DFT results

## AlGaCr2V2(10-11) slab (space group P3m1)
r2SCAN results
specific surface energy: 2.1 J/m^2

## TiY6F22 (space group P-1)
r²SCAN+rVV10 results
mean atomic volume: 13 Å³/atom

## IrBa3O6 (space group P21/c)
r2SCAN results
net magnetization: 0.0 μB/atom

## Fe6Ge2Si (space group P-62m)
r²SCAN+DMFT at 600 K with a fixed double counting, paramagnetic results
calculated paramagnetic-phase band gap from dynamical mean-field theory: 0.0 eV
highest DMFT-calculated instantaneous local moment along the quantization axis: 2.26 μB
largest long-lived local moment along one axis in paramagnetic DMFT: 1.72 μB

## SrRuO3(O2) (space group P21/m)
r2SCAN results
net magnetization: 0.0 μB/atom

## SnGe (space group Pmma)
r2SCAN results
net magnetization: 0.0 μB/atom

## Na2Mg6(CO3)7 (space group P-3)
HSE06 results
mean atomic volume: 10 Å³/atom

## LaHfO6As (space group P21/c)
r²SCAN+rVV10 results
mass per unit volume: 6.84 g/cm^3
energy relative to competing phases: 95 meV/atom
energy of cohesion: 6.42 eV/atom

## ZnBaSbTe4 (space group Pm)
r2SCAN results
net magnetization: 0.0 μB/atom

## NbAlO4 (space group Pbcn)
r2SCAN results
shear modulus μ: 120.1 GPa
Young modulus: 310 GPa

## WTaAlO7 (space group Pnna)
r²SCAN+rVV10 results
mass per unit volume: 7.91 g/cm^3
energy relative to competing phases: 64 meV/atom
energy of cohesion: 6.87 eV/atom

## Cd2AsSe4F (space group P1)
r²SCAN+rVV10 results
energy relative to competing phases: 49 meV/atom
energy of cohesion: 2.92 eV/atom